Relaxed structures from a DFT study of these cases:
- a 2-atom Rh cluster on bare monoclinic ZrO2(-111)
- a single Rh adatom on bare monoclinic ZrO2(-111)
- a 3-atom Rh cluster on bare monoclinic ZrO2(-111)
- a 4-atom Rh cluster on bare monoclinic ZrO2(-111)
- a 5-atom Rh cluster on bare monoclinic ZrO2(-111)
- a 6-atom Rh cluster on bare monoclinic ZrO2(-111)

They can include metastable forms and reference structures, such as a clean host or a free molecule. Learned potentials proposed many of the starting structures, and made any amorphous part.

A slab (O72Rh5Zr36, net moment 3 μB), relaxed in r2SCAN+rVV10 with the first 36 atoms held:
113
Lattice="11.9703 0 0 -4.9808 11.1149 0 0 0 27.3" pbc="T T F"
O 8.003 3.232 2
O 2.352 6.937 2
O -3.298 10.642 2
O 10.682 0.442 2.446
O 5.032 4.147 2.446
O -0.619 7.852 2.446
O 4.436 0.532 2.537
O -1.214 4.237 2.537
O 5.106 7.942 2.537
O 8.232 0.659 2.926
Zr 9.528 2.347 2.899
O 2.582 4.364 2.926
Zr 3.877 6.052 2.899
O -3.069 8.069 2.926
Zr -1.773 9.757 2.899
O 1.8 2.027 3.142
O 8.12 5.732 3.142
O 2.47 9.437 3.142
Zr 3.832 2.599 3.155
Zr -1.819 6.304 3.155
Zr 4.501 10.009 3.155
Zr 6.307 0.128 3.431
Zr 0.589 0.353 3.428
Zr 0.657 3.833 3.431
Zr 6.909 4.058 3.428
Zr 6.976 7.538 3.431
Zr 1.258 7.762 3.428
O 5.876 2.143 3.948
O 0.226 5.848 3.948
O 6.546 9.553 3.948
O -0.562 2.257 4.149
O 5.758 5.962 4.149
O 0.108 9.667 4.149
O 8.593 3.098 4.498
O 2.943 6.803 4.498
O -2.708 10.508 4.498
O 3.775 2.937 5.139
O -1.875 6.662 5.138
O 4.439 10.371 5.13
O 6.693 0.218 5.515
O 1.044 3.921 5.505
O 7.358 7.602 5.516
O 0.235 0.315 5.726
O 6.57 4.011 5.732
O 0.913 7.714 5.743
Zr 5.55 2.067 6.048
Zr -0.107 5.773 6.041
Zr 6.208 9.487 6.061
O 4.269 0.473 6.247
O -1.403 4.176 6.183
O 4.934 7.868 6.24
Zr -0.285 2.292 6.285
Zr 6.043 5.992 6.297
Zr 0.401 9.708 6.328
Zr 8.622 3.615 6.513
Zr 2.965 7.313 6.506
Zr -2.682 11.01 6.5
O 9.742 1.735 6.628
O 4.068 5.429 6.561
O -1.551 9.135 6.617
Zr 2.805 3.841 6.737
Zr 8.454 0.119 6.763
Zr -2.849 7.546 6.758
O 1.778 1.89 7.05
O 8.089 5.597 7.104
O 2.459 9.299 7.07
O -3.978 9.411 7.224
O 7.3 1.991 7.304
O 1.638 5.679 7.301
O 5.167 10.33 7.637
O 4.594 2.994 7.662
O -1.074 6.62 7.666
O -0.217 2.879 8.311
O 5.989 6.33 8.36
O 0.44 10.129 8.369
O 3.222 7.335 8.646
O 2.643 0.019 8.685
O 8.903 3.647 8.662
O 2.483 3.751 8.84
O -3.19 7.447 8.841
O 8.102 0.049 8.888
O 0.078 0.215 9.292
Zr 1.48 1.844 9.293
Zr 7.677 2.081 9.379
Zr 7.766 5.578 9.391
Zr 2.014 5.745 9.378
Zr 2.08 9.217 9.381
Zr -3.57 9.509 9.377
Zr 4.555 3.361 9.64
Zr -1.117 6.931 9.646
O 6.347 8.883 9.556
O 0.914 7.522 9.735
Zr 5.119 10.698 9.668
O 5.732 1.555 9.796
O 6.586 3.906 9.821
Zr -1.212 3.493 9.911
Zr 5.04 7.226 9.898
O 0.139 5.151 9.953
Zr -0.551 11.028 9.975
O -1.549 8.926 10.129
O 9.523 1.689 10.282
O 3.896 5.382 10.296
O -2.342 5.41 10.368
O 3.966 9.095 10.375
O 3.315 1.93 10.463
O 0.276 2.439 10.847
O 6.719 6.597 10.86
O 1.125 10.09 10.914
Rh 0.614 0.263 11.356
Rh 7.139 8.796 11.439
Rh -2.435 9.763 11.869
Rh 2.884 1.01 12.459
Rh -0.112 10.607 12.476

A slab (O72Rh5Zr36, net moment 3 μB), relaxed in r2SCAN+rVV10 with the first 36 atoms held:
113
Lattice="11.9703 0 0 -4.9808 11.1149 0 0 0 27.3" pbc="T T F"
O 8.003 3.232 2
O 2.352 6.937 2
O -3.298 10.642 2
O 10.682 0.442 2.446
O 5.032 4.147 2.446
O -0.619 7.852 2.446
O 4.436 0.532 2.537
O -1.214 4.237 2.537
O 5.106 7.942 2.537
O 8.232 0.659 2.926
Zr 9.528 2.347 2.899
O 2.582 4.364 2.926
Zr 3.877 6.052 2.899
O -3.069 8.069 2.926
Zr -1.773 9.757 2.899
O 1.8 2.027 3.142
O 8.12 5.732 3.142
O 2.47 9.437 3.142
Zr 3.832 2.599 3.155
Zr -1.819 6.304 3.155
Zr 4.501 10.009 3.155
Zr 6.307 0.128 3.431
Zr 0.589 0.353 3.428
Zr 0.657 3.833 3.431
Zr 6.909 4.058 3.428
Zr 6.976 7.538 3.431
Zr 1.258 7.762 3.428
O 5.876 2.143 3.948
O 0.226 5.848 3.948
O 6.546 9.553 3.948
O -0.562 2.257 4.149
O 5.758 5.962 4.149
O 0.108 9.667 4.149
O 8.593 3.098 4.498
O 2.943 6.803 4.498
O -2.708 10.508 4.498
O 3.773 2.941 5.14
O -1.877 6.67 5.141
O 4.443 10.376 5.127
O 6.689 0.218 5.511
O 1.046 3.914 5.508
O 7.364 7.612 5.516
O 0.244 0.314 5.735
O 6.571 4.014 5.734
O 0.912 7.712 5.741
Zr 5.542 2.064 6.05
Zr -0.11 5.774 6.04
Zr 6.222 9.483 6.062
O 4.258 0.472 6.24
O -1.401 4.177 6.187
O 4.932 7.873 6.222
Zr -0.281 2.29 6.294
Zr 6.047 5.995 6.295
Zr 0.397 9.704 6.312
Zr 8.619 3.623 6.51
Zr 2.97 7.314 6.506
Zr -2.686 11 6.526
O 9.745 1.736 6.629
O 4.078 5.423 6.57
O -1.554 9.133 6.614
Zr 8.453 0.124 6.743
Zr 2.805 3.839 6.74
Zr -2.857 7.555 6.774
O 1.783 1.882 7.083
O 8.1 5.608 7.097
O 2.455 9.3 7.063
O 7.298 1.991 7.297
O 1.644 5.679 7.296
O -3.985 9.406 7.264
O 5.175 10.334 7.625
O 4.59 2.975 7.668
O -1.085 6.62 7.663
O -0.207 2.878 8.314
O 6.013 6.377 8.342
O 0.422 10.153 8.339
O 3.252 7.327 8.639
O 8.905 3.647 8.652
O -2.362 11.113 8.73
O 2.481 3.749 8.845
O 8.096 0.049 8.866
O -3.184 7.475 8.884
O 0.098 0.248 9.35
Zr 1.488 1.853 9.325
Zr 7.676 2.076 9.369
Zr 7.756 5.588 9.401
Zr 2.037 5.749 9.371
Zr 2.085 9.219 9.365
Zr -3.573 9.502 9.472
Zr 4.563 3.365 9.644
Zr -1.096 6.933 9.637
O 6.355 8.896 9.606
Zr 5.096 10.697 9.634
O 0.931 7.519 9.702
O 6.582 3.898 9.774
O 5.744 1.554 9.854
Zr -1.237 3.54 9.882
O 0.144 5.162 9.925
Zr 5.073 7.236 9.904
Zr -0.47 10.966 10.008
O -1.46 8.931 10.121
O 9.52 1.688 10.267
O 3.91 5.372 10.289
O -2.334 5.414 10.369
O 3.962 9.112 10.37
O 3.327 1.956 10.486
O 6.7 6.515 10.841
O 1.084 10.086 10.835
O 0.237 2.532 10.868
Rh 0.169 0.478 11.485
Rh 6.967 9.117 11.624
Rh -2.494 9.344 11.906
Rh 2.624 0.695 11.991
Rh -3.933 10.535 13.499

A slab (O72Rh5Zr36, net moment 7 μB), relaxed in r2SCAN+rVV10 with the first 36 atoms held:
113
Lattice="11.9703 0 0 -4.9808 11.1149 0 0 0 27.3" pbc="T T F"
O 8.003 3.232 2
O 2.352 6.937 2
O -3.298 10.642 2
O 10.682 0.442 2.446
O 5.032 4.147 2.446
O -0.619 7.852 2.446
O 4.436 0.532 2.537
O -1.214 4.237 2.537
O 5.106 7.942 2.537
O 8.232 0.659 2.926
Zr 9.528 2.347 2.899
O 2.582 4.364 2.926
Zr 3.877 6.052 2.899
O -3.069 8.069 2.926
Zr -1.773 9.757 2.899
O 1.8 2.027 3.142
O 8.12 5.732 3.142
O 2.47 9.437 3.142
Zr 3.832 2.599 3.155
Zr -1.819 6.304 3.155
Zr 4.501 10.009 3.155
Zr 6.307 0.128 3.431
Zr 0.589 0.353 3.428
Zr 0.657 3.833 3.431
Zr 6.909 4.058 3.428
Zr 6.976 7.538 3.431
Zr 1.258 7.762 3.428
O 5.876 2.143 3.948
O 0.226 5.848 3.948
O 6.546 9.553 3.948
O -0.562 2.257 4.149
O 5.758 5.962 4.149
O 0.108 9.667 4.149
O 8.593 3.098 4.498
O 2.943 6.803 4.498
O -2.708 10.508 4.498
O 3.768 2.923 5.145
O -1.879 6.651 5.14
O 4.428 10.349 5.125
O 6.679 0.218 5.507
O 1.045 3.909 5.515
O 7.358 7.601 5.522
O 0.243 0.312 5.733
O 6.574 4.01 5.733
O 0.912 7.706 5.735
Zr -0.108 5.772 6.042
Zr 5.536 2.063 6.051
Zr 6.213 9.485 6.076
O -1.39 4.176 6.22
O 4.265 0.47 6.285
Zr -0.273 2.28 6.296
Zr 6.041 5.982 6.3
O 4.94 7.867 6.279
Zr 0.396 9.696 6.297
Zr 8.625 3.606 6.497
O 4.065 5.419 6.543
Zr 2.968 7.304 6.504
Zr -2.689 10.996 6.541
O 9.728 1.75 6.584
O -1.554 9.123 6.572
Zr 8.452 0.129 6.74
Zr 2.799 3.824 6.753
Zr -2.852 7.561 6.762
O 1.786 1.871 7.099
O 8.116 5.597 7.097
O 2.448 9.298 7.062
O 7.293 1.982 7.303
O 1.648 5.681 7.303
O -3.974 9.404 7.255
O 5.191 10.439 7.587
O 4.6 3.002 7.669
O -1.074 6.645 7.658
O -0.249 2.768 8.334
O 0.367 10.051 8.344
O 5.998 6.205 8.368
O 3.26 7.334 8.647
O 8.872 3.642 8.656
O -2.41 11.032 8.749
O 8.083 0.023 8.872
O 2.466 3.736 8.852
O -3.19 7.443 8.87
Zr 7.8 5.496 9.326
O 6.255 8.841 9.281
Zr 2.041 9.207 9.346
Zr 1.451 1.819 9.404
Zr 7.659 2.059 9.375
Zr 2.045 5.739 9.38
O 0.106 0.166 9.547
Zr -3.696 9.433 9.48
Zr 4.549 3.369 9.648
Zr -1.102 6.923 9.636
Zr 5.104 10.716 9.64
O 0.925 7.506 9.731
O 5.706 1.529 9.794
Zr -1.199 3.499 9.921
O 6.593 3.866 9.859
O 0.132 5.162 9.88
Zr 5.099 7.27 9.851
Zr -0.501 10.95 9.986
O 9.517 1.671 10.256
O 3.909 5.36 10.29
O -1.528 8.91 10.256
O -2.33 5.402 10.369
O 3.903 9.068 10.442
O 3.298 1.965 10.509
O 0.295 2.573 10.85
O 1.075 10.095 10.818
O 6.772 6.517 10.854
Rh -4.583 10.738 11.706
Rh 2.746 0.594 11.949
Rh 7.176 8.202 11.961
Rh -2.531 9.262 12.049
Rh 5.093 9.523 12.11

A slab (O72Rh5Zr36, net moment 1 μB), relaxed in r2SCAN+rVV10 with the first 36 atoms held:
113
Lattice="11.9703 0 0 -4.9808 11.1149 0 0 0 27.3" pbc="T T F"
O 8.003 3.232 2
O 2.352 6.937 2
O -3.298 10.642 2
O 10.682 0.442 2.446
O 5.032 4.147 2.446
O -0.619 7.852 2.446
O 4.436 0.532 2.537
O -1.214 4.237 2.537
O 5.106 7.942 2.537
O 8.232 0.659 2.926
Zr 9.528 2.347 2.899
O 2.582 4.364 2.926
Zr 3.877 6.052 2.899
O -3.069 8.069 2.926
Zr -1.773 9.757 2.899
O 1.8 2.027 3.142
O 8.12 5.732 3.142
O 2.47 9.437 3.142
Zr 3.832 2.599 3.155
Zr -1.819 6.304 3.155
Zr 4.501 10.009 3.155
Zr 6.307 0.128 3.431
Zr 0.589 0.353 3.428
Zr 0.657 3.833 3.431
Zr 6.909 4.058 3.428
Zr 6.976 7.538 3.431
Zr 1.258 7.762 3.428
O 5.876 2.143 3.948
O 0.226 5.848 3.948
O 6.546 9.553 3.948
O -0.562 2.257 4.149
O 5.758 5.962 4.149
O 0.108 9.667 4.149
O 8.593 3.098 4.498
O 2.943 6.803 4.498
O -2.708 10.508 4.498
O 3.772 2.961 5.129
O -1.882 6.664 5.144
O 4.453 10.368 5.139
O 6.694 0.214 5.509
O 1.039 3.904 5.514
O 7.375 7.632 5.515
O 0.244 0.301 5.735
O 6.567 4.017 5.742
O 0.901 7.725 5.728
Zr 5.534 2.073 6.051
Zr -0.102 5.776 6.061
Zr 6.218 9.475 6.05
O 4.249 0.46 6.185
O -1.392 4.173 6.239
O 4.919 7.891 6.177
Zr -0.277 2.289 6.295
Zr 6.047 6.013 6.306
Zr 0.388 9.706 6.293
Zr 8.615 3.606 6.508
Zr 2.957 7.321 6.502
Zr -2.678 11.021 6.512
O 9.73 1.72 6.591
O 4.112 5.44 6.643
O -1.566 9.139 6.629
Zr 8.448 0.126 6.74
Zr 2.817 3.84 6.756
Zr -2.846 7.532 6.774
O 1.761 1.886 7.085
O 8.105 5.589 7.096
O 2.438 9.312 7.053
O 1.657 5.706 7.245
O 7.297 1.977 7.29
O -3.997 9.402 7.318
O 4.541 2.88 7.64
O -1.101 6.658 7.677
O 5.249 10.354 7.68
O 6.165 6.647 8.297
O 0.421 10.211 8.337
O -0.301 2.683 8.354
O 3.281 7.434 8.633
O 8.904 3.63 8.654
O -2.383 11.1 8.679
O 8.114 0.053 8.842
O 2.485 3.71 8.831
O -3.179 7.47 8.904
Zr 1.459 1.842 9.354
Zr 7.659 2.042 9.36
Zr 7.716 5.549 9.376
Zr 2.095 5.772 9.395
Zr 2.134 9.239 9.358
Zr -3.6 9.505 9.386
O 6.564 3.849 9.566
O 0.827 7.598 9.601
Zr 5.202 10.763 9.649
O 0.244 0.205 9.717
Zr 4.542 3.258 9.688
O 0.023 5.15 9.671
Zr -1.177 6.989 9.681
O 5.761 1.501 9.932
Zr -1.295 3.526 9.886
O 4.199 5.376 9.851
Zr 5.093 7.395 9.86
O 6.473 8.98 9.94
Zr -0.494 10.895 9.969
O 9.533 1.664 10.286
O -1.745 9.087 10.295
O -2.396 5.431 10.387
O 4.013 9.249 10.357
O 3.25 1.658 10.537
O 1.031 9.998 10.847
O 0.322 2.718 10.876
O 6.516 6.264 10.871
Rh 1.123 4.594 11.467
Rh 1.714 7 11.576
Rh 4.708 5.361 11.784
Rh 3.167 3.292 11.983
Rh 2.682 5.384 13.228

A slab (O72Rh5Zr36, net moment 5 μB), relaxed in r2SCAN+rVV10 with the first 36 atoms held:
113
Lattice="11.9703 0 0 -4.9808 11.1149 0 0 0 27.3" pbc="T T F"
O 8.003 3.232 2
O 2.352 6.937 2
O -3.298 10.642 2
O 10.682 0.442 2.446
O 5.032 4.147 2.446
O -0.619 7.852 2.446
O 4.436 0.532 2.537
O -1.214 4.237 2.537
O 5.106 7.942 2.537
O 8.232 0.659 2.926
Zr 9.528 2.347 2.899
O 2.582 4.364 2.926
Zr 3.877 6.052 2.899
O -3.069 8.069 2.926
Zr -1.773 9.757 2.899
O 1.8 2.027 3.142
O 8.12 5.732 3.142
O 2.47 9.437 3.142
Zr 3.832 2.599 3.155
Zr -1.819 6.304 3.155
Zr 4.501 10.009 3.155
Zr 6.307 0.128 3.431
Zr 0.589 0.353 3.428
Zr 0.657 3.833 3.431
Zr 6.909 4.058 3.428
Zr 6.976 7.538 3.431
Zr 1.258 7.762 3.428
O 5.876 2.143 3.948
O 0.226 5.848 3.948
O 6.546 9.553 3.948
O -0.562 2.257 4.149
O 5.758 5.962 4.149
O 0.108 9.667 4.149
O 8.593 3.098 4.498
O 2.943 6.803 4.498
O -2.708 10.508 4.498
O 3.772 2.941 5.144
O -1.868 6.668 5.143
O 4.424 10.364 5.116
O 6.682 0.219 5.504
O 1.052 3.918 5.517
O 7.358 7.591 5.515
O 0.243 0.318 5.73
O 6.573 4.013 5.736
O 0.916 7.709 5.74
Zr 5.538 2.065 6.048
Zr -0.106 5.779 6.053
Zr 6.21 9.483 6.069
O -1.396 4.184 6.178
O 4.262 0.471 6.258
Zr -0.277 2.289 6.288
Zr 6.044 5.991 6.299
O 4.932 7.869 6.253
Zr 0.403 9.703 6.299
Zr 8.63 3.611 6.492
Zr 2.968 7.316 6.518
Zr -2.688 10.985 6.523
O 9.741 1.754 6.611
O 4.068 5.428 6.564
O -1.535 9.122 6.594
Zr 8.451 0.127 6.739
Zr 2.806 3.842 6.755
Zr -2.846 7.56 6.761
O 1.796 1.872 7.086
O 8.122 5.601 7.089
O 2.438 9.305 7.075
O -3.969 9.388 7.212
O 7.299 1.987 7.298
O 1.651 5.691 7.32
O 5.167 10.41 7.566
O 4.593 2.986 7.67
O -1.073 6.631 7.691
O -0.204 2.886 8.305
O 6.021 6.274 8.356
O 0.397 10.151 8.351
O 8.915 3.659 8.648
O 3.273 7.364 8.683
O -2.408 11.004 8.704
O 8.097 0.035 8.882
O 2.47 3.74 8.863
O -3.178 7.47 8.871
O 0.116 0.204 9.316
Zr 1.51 1.793 9.3
Zr 7.808 5.497 9.304
O 6.254 8.86 9.282
Zr 7.667 2.072 9.368
Zr 2.046 5.753 9.397
Zr 2.062 9.255 9.406
Zr -3.748 9.444 9.46
Zr 5.129 10.75 9.621
Zr 4.536 3.318 9.651
Zr -1.115 6.978 9.673
O 0.91 7.544 9.688
O 5.753 1.53 9.847
O 6.591 3.872 9.781
Zr -1.186 3.522 9.893
Zr 5.108 7.277 9.882
Zr -0.545 10.96 9.945
O 0.157 5.181 9.987
O 9.532 1.712 10.246
O 3.333 1.781 10.345
O 3.908 5.355 10.29
O -1.572 8.996 10.318
O -2.321 5.421 10.353
O 3.958 9.124 10.5
O 0.28 2.426 10.838
O 6.754 6.425 10.844
O 1.026 10.102 10.84
Rh 0.214 0.353 11.628
Rh -2.875 9.669 11.873
Rh 7.216 8.033 11.984
Rh 5.393 9.651 12.062
Rh 7.3 9.982 13.583

A slab (O72Rh5Zr36, net moment 3 μB), relaxed in r2SCAN+rVV10 with the first 36 atoms held:
113
Lattice="11.9703 0 0 -4.9808 11.1149 0 0 0 27.3" pbc="T T F"
O 8.003 3.232 2
O 2.352 6.937 2
O -3.298 10.642 2
O 10.682 0.442 2.446
O 5.032 4.147 2.446
O -0.619 7.852 2.446
O 4.436 0.532 2.537
O -1.214 4.237 2.537
O 5.106 7.942 2.537
O 8.232 0.659 2.926
Zr 9.528 2.347 2.899
O 2.582 4.364 2.926
Zr 3.877 6.052 2.899
O -3.069 8.069 2.926
Zr -1.773 9.757 2.899
O 1.8 2.027 3.142
O 8.12 5.732 3.142
O 2.47 9.437 3.142
Zr 3.832 2.599 3.155
Zr -1.819 6.304 3.155
Zr 4.501 10.009 3.155
Zr 6.307 0.128 3.431
Zr 0.589 0.353 3.428
Zr 0.657 3.833 3.431
Zr 6.909 4.058 3.428
Zr 6.976 7.538 3.431
Zr 1.258 7.762 3.428
O 5.876 2.143 3.948
O 0.226 5.848 3.948
O 6.546 9.553 3.948
O -0.562 2.257 4.149
O 5.758 5.962 4.149
O 0.108 9.667 4.149
O 8.593 3.098 4.498
O 2.943 6.803 4.498
O -2.708 10.508 4.498
O 3.773 2.943 5.144
O -1.868 6.667 5.144
O 4.424 10.366 5.113
O 6.68 0.221 5.504
O 1.052 3.921 5.517
O 7.359 7.589 5.515
O 0.243 0.32 5.73
O 6.575 4.016 5.735
O 0.915 7.708 5.741
Zr 5.538 2.067 6.048
Zr -0.105 5.779 6.054
Zr 6.21 9.482 6.065
O -1.396 4.182 6.174
O 4.262 0.473 6.257
Zr -0.277 2.291 6.291
Zr 6.045 5.992 6.303
O 4.933 7.867 6.251
Zr 0.401 9.703 6.3
Zr 8.631 3.614 6.494
Zr 2.968 7.316 6.519
Zr -2.688 10.988 6.519
O 9.743 1.755 6.62
O 4.069 5.43 6.564
O -1.535 9.122 6.593
Zr 8.448 0.128 6.734
Zr 2.807 3.845 6.753
Zr -2.845 7.558 6.764
O 1.797 1.877 7.079
O 8.12 5.601 7.096
O 2.436 9.305 7.072
O -3.966 9.389 7.205
O 7.3 1.992 7.296
O 1.652 5.691 7.322
O 5.154 10.396 7.555
O 4.596 2.991 7.67
O -1.073 6.628 7.693
O -0.195 2.909 8.308
O 6.018 6.268 8.365
O 0.397 10.15 8.351
O 8.92 3.661 8.653
O 3.274 7.363 8.681
O -2.405 11.012 8.697
O 8.093 0.037 8.876
O 2.476 3.741 8.864
O -3.18 7.471 8.876
O 0.102 0.233 9.239
Zr 1.521 1.799 9.29
Zr 7.808 5.502 9.315
O 6.259 8.862 9.276
Zr 7.668 2.074 9.367
Zr 2.049 5.752 9.402
Zr 2.06 9.254 9.402
Zr -3.744 9.456 9.442
Zr 5.125 10.749 9.602
Zr 4.541 3.319 9.653
Zr -1.113 6.972 9.675
O 0.91 7.539 9.692
O 5.755 1.53 9.84
O 6.596 3.876 9.796
Zr -1.184 3.509 9.9
Zr 5.11 7.288 9.885
Zr -0.546 10.959 9.949
O 0.164 5.168 10.005
O 9.53 1.706 10.241
O 3.339 1.782 10.343
O 3.911 5.357 10.291
O -1.567 8.991 10.303
O -2.317 5.418 10.358
O 3.956 9.123 10.491
O 0.27 2.365 10.848
O 1.028 10.103 10.838
O 6.766 6.462 10.857
Rh 0.229 0.238 11.464
Rh -2.872 9.669 11.852
Rh 7.213 8.055 12.043
Rh 5.409 9.669 12.052
Rh 7.315 10.087 13.575

A slab (O72Rh5Zr36, net moment 5 μB), relaxed in PBEsol with the first 36 atoms held:
113
Lattice="11.9703 0 0 -4.9808 11.1149 0 0 0 27.3" pbc="T T F"
O 8.003 3.232 2
O 2.352 6.937 2
O -3.298 10.642 2
O 10.682 0.442 2.446
O 5.032 4.147 2.446
O -0.619 7.852 2.446
O 4.436 0.532 2.537
O -1.214 4.237 2.537
O 5.106 7.942 2.537
O 8.232 0.659 2.926
Zr 9.528 2.347 2.899
O 2.582 4.364 2.926
Zr 3.877 6.052 2.899
O -3.069 8.069 2.926
Zr -1.773 9.757 2.899
O 1.8 2.027 3.142
O 8.12 5.732 3.142
O 2.47 9.437 3.142
Zr 3.832 2.599 3.155
Zr -1.819 6.304 3.155
Zr 4.501 10.009 3.155
Zr 6.307 0.128 3.431
Zr 0.589 0.353 3.428
Zr 0.657 3.833 3.431
Zr 6.909 4.058 3.428
Zr 6.976 7.538 3.431
Zr 1.258 7.762 3.428
O 5.876 2.143 3.948
O 0.226 5.848 3.948
O 6.546 9.553 3.948
O -0.562 2.257 4.149
O 5.758 5.962 4.149
O 0.108 9.667 4.149
O 8.593 3.098 4.498
O 2.943 6.803 4.498
O -2.708 10.508 4.498
O 3.767 2.92 5.138
O -1.88 6.646 5.133
O 4.423 10.345 5.119
O 6.676 0.217 5.498
O 1.041 3.911 5.508
O 7.352 7.599 5.514
O 0.242 0.31 5.723
O 6.575 4.009 5.725
O 0.915 7.707 5.722
Zr 5.532 2.057 6.036
Zr -0.113 5.768 6.03
Zr 6.207 9.479 6.063
O -1.393 4.174 6.208
O 4.267 0.466 6.277
Zr -0.27 2.281 6.283
Zr 6.044 5.985 6.289
O 4.934 7.866 6.267
Zr 0.397 9.698 6.285
Zr 8.623 3.599 6.486
O 4.064 5.425 6.536
Zr 2.962 7.306 6.495
Zr -2.693 10.995 6.532
O 9.728 1.75 6.57
O -1.552 9.123 6.556
Zr 8.451 0.134 6.732
Zr 2.8 3.831 6.744
Zr -2.847 7.568 6.751
O 1.784 1.871 7.083
O 8.118 5.594 7.081
O 2.431 9.302 7.057
O -3.972 9.402 7.226
O 7.295 1.975 7.289
O 1.652 5.688 7.286
O 4.594 3.002 7.645
O -1.071 6.652 7.641
O 5.182 10.448 7.567
O -0.247 2.777 8.311
O 6.007 6.208 8.348
O 0.346 10.039 8.343
O 8.868 3.636 8.637
O 3.253 7.353 8.642
O -2.4 11.019 8.72
O 2.461 3.74 8.827
O -3.181 7.445 8.843
O 8.077 0.013 8.861
O 6.23 8.841 9.201
Zr 7.808 5.482 9.278
Zr 2.022 9.208 9.331
Zr 1.453 1.815 9.376
Zr 7.662 2.057 9.353
Zr 2.045 5.744 9.354
Zr -3.72 9.437 9.444
O 0.094 0.182 9.485
Zr 4.552 3.38 9.615
Zr -1.108 6.915 9.621
Zr 5.098 10.704 9.61
O 0.915 7.506 9.707
O 5.706 1.526 9.774
O 6.595 3.86 9.823
Zr 5.098 7.283 9.828
Zr -1.19 3.496 9.894
O 0.133 5.17 9.867
Zr -0.504 10.962 9.97
O 9.524 1.661 10.218
O 3.912 5.361 10.243
O -2.325 5.391 10.325
O -1.549 8.883 10.324
O 3.312 1.998 10.492
O 3.891 9.071 10.459
O 0.302 2.586 10.82
O 6.775 6.485 10.823
O 1.052 10.094 10.802
Rh -4.689 10.664 11.627
Rh 2.614 0.642 11.822
Rh 7.324 8.132 11.816
Rh 5.163 9.305 12.023
Rh -2.579 9.377 12.006

A slab (O72Rh5Zr36, net moment 7 μB), relaxed in rev-vdW-DF2 with the first 36 atoms held:
113
Lattice="11.9703 0 0 -4.9808 11.1149 0 0 0 27.3" pbc="T T F"
O 8.003 3.232 2
O 2.352 6.937 2
O -3.298 10.642 2
O 10.682 0.442 2.446
O 5.032 4.147 2.446
O -0.619 7.852 2.446
O 4.436 0.532 2.537
O -1.214 4.237 2.537
O 5.106 7.942 2.537
O 8.232 0.659 2.926
Zr 9.528 2.347 2.899
O 2.582 4.364 2.926
Zr 3.877 6.052 2.899
O -3.069 8.069 2.926
Zr -1.773 9.757 2.899
O 1.8 2.027 3.142
O 8.12 5.732 3.142
O 2.47 9.437 3.142
Zr 3.832 2.599 3.155
Zr -1.819 6.304 3.155
Zr 4.501 10.009 3.155
Zr 6.307 0.128 3.431
Zr 0.589 0.353 3.428
Zr 0.657 3.833 3.431
Zr 6.909 4.058 3.428
Zr 6.976 7.538 3.431
Zr 1.258 7.762 3.428
O 5.876 2.143 3.948
O 0.226 5.848 3.948
O 6.546 9.553 3.948
O -0.562 2.257 4.149
O 5.758 5.962 4.149
O 0.108 9.667 4.149
O 8.593 3.098 4.498
O 2.943 6.803 4.498
O -2.708 10.508 4.498
O -1.885 6.649 5.15
O 4.424 10.348 5.134
O 3.762 2.921 5.154
O 6.681 0.219 5.514
O 1.047 3.91 5.523
O 7.36 7.602 5.53
O 0.241 0.308 5.745
O 6.57 4.006 5.744
O 0.909 7.703 5.747
Zr 5.532 2.061 6.059
Zr -0.111 5.771 6.051
Zr 6.211 9.482 6.084
O -1.395 4.173 6.235
O 4.26 0.467 6.303
Zr -0.271 2.282 6.31
Zr 6.043 5.985 6.314
O 4.935 7.864 6.288
Zr 0.397 9.698 6.311
Zr 8.618 3.596 6.509
Zr 2.961 7.297 6.517
O 9.728 1.742 6.595
O 4.063 5.415 6.556
O -1.557 9.119 6.584
Zr -2.698 10.988 6.558
Zr 8.452 0.122 6.762
Zr 2.798 3.819 6.776
Zr -2.854 7.556 6.786
O 1.784 1.867 7.118
O 8.113 5.593 7.114
O 2.442 9.296 7.08
O 7.288 1.972 7.326
O 1.642 5.676 7.328
O -3.982 9.398 7.285
O 5.192 10.429 7.613
O 4.601 2.997 7.693
O -1.075 6.637 7.683
O -0.259 2.76 8.36
O 5.991 6.2 8.394
O 0.356 10.041 8.372
O 8.87 3.636 8.675
O 3.26 7.336 8.673
O -2.408 11.033 8.78
O 8.078 0.012 8.903
O 2.462 3.727 8.881
O -3.194 7.433 8.902
Zr 7.799 5.485 9.348
O 6.248 8.833 9.325
Zr 1.446 1.811 9.438
Zr 7.656 2.053 9.405
Zr 2.042 5.735 9.412
Zr 2.031 9.202 9.378
Zr -3.696 9.426 9.528
O 0.098 0.163 9.586
Zr 4.543 3.363 9.682
Zr -1.109 6.907 9.67
Zr 5.097 10.702 9.676
O 5.697 1.52 9.818
O 0.919 7.499 9.772
O 6.589 3.859 9.896
O 0.129 5.153 9.914
Zr 5.093 7.26 9.899
Zr -1.205 3.486 9.961
Zr -0.51 10.945 10.025
O 9.508 1.664 10.301
O 3.904 5.357 10.331
O -1.538 8.902 10.304
O -2.337 5.387 10.41
O 3.889 9.062 10.501
O 3.295 1.97 10.573
O 0.297 2.572 10.892
O 6.772 6.495 10.898
O 1.065 10.085 10.861
Rh -4.573 10.692 11.77
Rh 2.715 0.596 12.004
Rh 7.211 8.164 12.005
Rh -2.5 9.249 12.123
Rh 5.122 9.47 12.145
